Calculated properties

DFT (r2SCAN) gives an ordered alloy formed by replacing 1 out of every 16 Ru atoms with Sn in ruthenium (space group No. 194) (cell formula Ru15Sn, SG P-6m2, charge 0, tensile axis [0001], other σ_ij = 0) (remark: run without spin, though a magnetic state lies lower at the highest stress) an elastic strain energy per atom under a tensile strain of 11.2% of 192.2 meV atom⁻¹, an elastic strain energy per atom under a tensile strain of 12.5% of 225.0 meV atom⁻¹, an elastic strain energy per atom under a tensile strain of 15% of 288.0 meV atom⁻¹ and an elastic strain energy per atom under a tensile strain of 17.5% of 348.4 meV atom⁻¹.
DFT (r2SCAN) predicts that KTO (space group No. 221) (cubic perovskite, uniaxial tension along [111], lateral stresses relaxed) (remark: run without spin, though a magnetic state lies lower at the highest stress; past the first instability in r2SCAN) has an elastic strain energy per atom under a tensile strain of 1% of 1.1 meV atom⁻¹, an elastic strain energy per atom under a tensile strain of 2.5% of 6.7 meV atom⁻¹, an elastic strain energy per atom under a tensile strain of 5% of 26.1 meV atom⁻¹, an elastic strain energy per atom under a tensile strain of 7.5% of 57.5 meV atom⁻¹, an elastic strain energy per atom under a tensile strain of 10% of 100.1 meV atom⁻¹ and an elastic strain energy per atom under a tensile strain of 12.5% of 153.3 meV atom⁻¹.
DFT (r2SCAN) predicts that ruthenium monosilicide (space group No. 221) (isotropic in-plane tensile strain, (111) orientation, out-of-plane lattice spacing optimized) (remark: past the first instability in r2SCAN) has an E_strain at 6% biaxial strain of 90.2 meV atom⁻¹, an E_strain at 8% biaxial strain of 158.7 meV atom⁻¹, an E_strain at 10% biaxial strain of 242.7 meV atom⁻¹, an E_strain at 12% biaxial strain of 339.2 meV atom⁻¹, an E_strain at 14% biaxial strain of 445.5 meV atom⁻¹ and an E_strain at 16% biaxial strain of 559.2 meV atom⁻¹.
DFT (r2SCAN) gives silica (space group No. 92) (low cristobalite, [001] uniaxial tensile loading, transverse and shear stresses relaxed) (remark: past the first instability in r2SCAN) an elastic strain energy per atom under a tensile strain of 45% of 762.0 meV atom⁻¹, an elastic strain energy per atom under a tensile strain of 47.5% of 869.2 meV atom⁻¹, an elastic strain energy per atom under a tensile strain of 50% of 982.7 meV atom⁻¹ and an elastic strain energy per atom under a tensile strain of 51.2% of 1041.7 meV atom⁻¹.
DFT (r2SCAN) predicts that gallium antimonide (space group No. 216) (strained along the (100) plane normal, no lateral cell relaxation) has an elastic strain energy per atom under a tensile strain of 1.2% of 1.1 meV atom⁻¹, an elastic strain energy per atom under a tensile strain of 3% of 6.8 meV atom⁻¹, an elastic strain energy per atom under a tensile strain of 6% of 26.2 meV atom⁻¹, an elastic strain energy per atom under a tensile strain of 9% of 57.2 meV atom⁻¹, an elastic strain energy per atom under a tensile strain of 12% of 98.5 meV atom⁻¹ and an elastic strain energy per atom under a tensile strain of 15% of 148.5 meV atom⁻¹.
DFT (r2SCAN) predicts that CuBe (space group No. 221) (shear plane (112), shear direction [-1-11], remaining stresses zero) has an energy increase ΔE relative to the unsheared crystal at 17.5% shear strain of 25.9 meV atom⁻¹ and an energy increase ΔE relative to the unsheared crystal at 21% shear strain of 34.1 meV atom⁻¹.
DFT (r2SCAN) predicts that germanium telluride (space group No. 160) (polar rhombohedral phase, uniaxial tensile stress along [2-1-10], lateral stresses relaxed) has an elastic strain energy per atom under a tensile strain of 1% of 0.6 meV atom⁻¹ and an elastic strain energy per atom under a tensile strain of 2.5% of 3.6 meV atom⁻¹.
DFT (r2SCAN) gives rhenium (space group No. 194) (shear plane (0001), shear direction [1-100], remaining stresses zero) (remark: in r2SCAN the structure is unstable, or nearly so, even before it's strained) an energy increase ΔE relative to the unsheared crystal at 8.4% shear strain of 47.4 meV atom⁻¹, an energy increase ΔE relative to the unsheared crystal at 8.8% shear strain of 50.9 meV atom⁻¹, an energy increase ΔE relative to the unsheared crystal at 9.2% shear strain of 55.1 meV atom⁻¹, an energy increase ΔE relative to the unsheared crystal at 9.6% shear strain of 59.1 meV atom⁻¹ and an energy increase ΔE relative to the unsheared crystal at 10.5% shear strain of 66.3 meV atom⁻¹.
DFT (r2SCAN) gives Cu6Sn5 (space group No. 15) (η′-phase structure, axes b < c < a, β = 98°, in shear on (100) along [010], other stresses relaxed) an energy increase ΔE relative to the unsheared crystal at 1.4% shear strain of 0.5 meV atom⁻¹, an energy increase ΔE relative to the unsheared crystal at 3.5% shear strain of 2.7 meV atom⁻¹, an energy increase ΔE relative to the unsheared crystal at 7% shear strain of 10.9 meV atom⁻¹, an energy increase ΔE relative to the unsheared crystal at 10.5% shear strain of 24.4 meV atom⁻¹, an energy increase ΔE relative to the unsheared crystal at 14% shear strain of 43.1 meV atom⁻¹ and an energy increase ΔE relative to the unsheared crystal at 17.5% shear strain of 65.4 meV atom⁻¹.
DFT (r2SCAN) predicts that RuAl (space group Pm-3m) (in tension along [210], other stresses relaxed) (remark: past the first instability in r2SCAN) has an elastic strain energy per atom under a tensile strain of 22.5% of 358.2 meV atom⁻¹.
DFT (r2SCAN) predicts that BTO (space group No. 99) (tetragonal perovskite cell, (010) plane sheared in [101], only that shear stress nonzero) (remark: in r2SCAN the structure is unstable, or nearly so, even before it's strained; the structure may change to another form before the highest stress) has an energy increase ΔE relative to the unsheared crystal at 15.8% shear strain of 77.8 meV atom⁻¹, an energy increase ΔE relative to the unsheared crystal at 17.5% shear strain of 92.1 meV atom⁻¹, an energy increase ΔE relative to the unsheared crystal at 19.2% shear strain of 106.3 meV atom⁻¹, an energy increase ΔE relative to the unsheared crystal at 21% shear strain of 120.3 meV atom⁻¹, an energy increase ΔE relative to the unsheared crystal at 24.5% shear strain of 147.9 meV atom⁻¹ and an energy increase ΔE relative to the unsheared crystal at 28% shear strain of 176.1 meV atom⁻¹.
DFT (PBEsol) gives trinickel aluminide (space group No. 221) (Cu3Au-type (L1_2), tensile loading in the [100] direction, zero transverse and shear stresses) (remark: past the first instability in PBEsol) an elastic strain energy per atom under a tensile strain of 12.5% of 81.6 meV atom⁻¹, an elastic strain energy per atom under a tensile strain of 15% of 116.6 meV atom⁻¹, an elastic strain energy per atom under a tensile strain of 17.5% of 157.0 meV atom⁻¹, an elastic strain energy per atom under a tensile strain of 20% of 202.2 meV atom⁻¹, an elastic strain energy per atom under a tensile strain of 22.5% of 251.7 meV atom⁻¹ and an elastic strain energy per atom under a tensile strain of 25% of 304.7 meV atom⁻¹.